DFT results

crystal	space group	case	method	remark	work function φ [eV]
FeCo3	I4/mmm	(100) surface, 8.7 Å film	r²SCAN	-	4.4
C2 N2 Nb3 Zr1(110) surface	#123	4.5-Å-thick slab	r²SCAN	-	3.0
1T-NbTe2	P-3m1	sheet, 1 layer	LDA	-	4.9
Au1 Nb4(100) surface	#12	13.4-Å-thick slab	PBEsol	-	3.6
Bi1 Hf1 Ti1(001) surface	#62	9.1-Å-thick slab	r²SCAN+SOC	-	4.0
Ba2AuCu	R3m	(11-20) surface, 11.4 Å film	r²SCAN	-	2.5
Ga1 Ge1 Nb4(101) surface	#124	10.0-Å-thick slab	optB88-vdW	-	4.2
CaAg2ZnF8	C2/m	(010) surface, 3.4 Å film	PBEsol	-	7.5
Cr4 Fe1 Nb5(101) surface	#123	12.0-Å-thick slab	r²SCAN	-	3.9
Al1 Pd2 Sr1 Zn1(100) surface	#119	6.3-Å-thick slab	r²SCAN	-	3.7
Ba1 Fe1 Mn1 P2	-	(100) film, thickness ≈ 8 Å, Co substituted for the outermost Mn	vdW-DF2	-	3.5
Bi1 In1 N2 Sc4(11-20) surface	#187	8.2-Å-thick slab	HSE06	-	3.4
C4 Nb1 Zr4	-	(001) film, roughly 9 angstroms thick, using the ordered phase's crystallographic axes, outermost carbon atoms replaced by silicon	r²SCAN	-	4.5
Co3 Ga1 Mg2	-	(10-10) film, roughly 8 angstroms thick, using the ordered phase's crystallographic axes, outermost cobalt atoms replaced by copper	r²SCAN	doubtful	4.0
BaZn2Bi2	I4/mmm	(100) surface, 5.0 Å film	SOGGA	-	3.8
Ga1 Mn1 Ni1 Rh1(110) surface	#216	8.3-Å-thick slab	HSE03	-	4.5